[r2SCAN] CuAu-I ordered InGaAs2 (No. 115), vacancy–tin complex (VIn–SnIn), In and Ga in alternate (001) planes (the real alloy is mostly random), charge -2, atom: Sn with 4 As at 2.61 to 2.65 Å, part of the defect: net Bader charge on Sn in the ground state = 0.77 e
[r2SCAN] hexagonal molybdenum phosphide (No. 187), vacancy-assisted tin migration, on the Mo sublattice, in a pair with one Mo vacancy (remark: a structure wasn't relaxed in its final electronic state): Bader charge on Sn in the most stable configuration = 0.95 e, local magnetic moment on Sn in the most stable configuration = 0 Bohr magnetons, ground-state relaxation volume = 9.1 Å^3, minimum Sn-P distance in the ground state = 2.58 Å, minimum Sn-Mo distance in the ground state = 3.16 Å
[r²SCAN on r²SCAN+rVV10 geometries] hydroxylated m-HfO2(-111) with terminal and bridging OH coverages of 2.3 and 2.3 nm⁻², Sn atom (in C4H12N2Sn; bonded to 2 N, and to 2 O of the surface) of the adsorbed product of the step O-H* + O-Sn(NMe2)3* → (O)2Sn(NMe2)2* + HNMe2 (earlier: Sn(NMe2)4 binds at O-H and loses NMe2 as HNMe2), areal coverage of 0.76 per square nanometer (remark: the product may have lower forms): Sn Bader charge (ground state) = 2.19 e, final-state partial charge on Sn from Bader analysis, including the charge of the core hole = 2.40 e, Bader electrons gained by the adsorbate upon core-hole creation (overestimates the charge transfer) = 0.38
[r2SCAN] hexagonal molybdenum monocarbide (No. 187), vacancy-assisted tin migration, on the Mo sublattice, in a pair with one Mo vacancy: Bader charge on Sn at the saddle point = 1.47 e, local magnetic moment on Sn in the transition state = 0 Bohr magnetons, saddle-point relaxation volume = 5.4 Å^3, nearest tin-carbon distance at the transition state = 2.27 Å, nearest tin-molybdenum distance at the transition state = 2.82 Å